Calculated properties

Sn3Se4Te2 in P-3m1 was studied in r2SCAN+rVV10, where its cell length a equals 3.918 angstrom, its unit-cell parameter c equals 19.16 angstrom, its volumetric mass density equals 6.044 g/cm3 and its mean distance to the closest neighbouring atom equals 2.779 angstrom. Within HISS, Sc2PBi in P6_3/mmc, no. 194 (+0.5% biaxial strain in the (11-20) plane) is found to have a DOS within ~0.2 eV of E_F of 0.189 states/eV per atom, an energy relative to the unstrained structure of 0.598 meV atom⁻¹ and a mean in-plane stress (negative in compression) of 0.843 GPa. Within hybrid DFT (HSE06), SrTiSi2O7 in Cmcm is found to have a calculated band gap of 5.82 eV. Within DFT-LDA, RuLa2LiO6 in C2/m, no. 12 (remark: not the ground state; doubtful: it includes the strain energy of another functional's geometry) is found to have a ΔE_f of -2.80 eV/atom.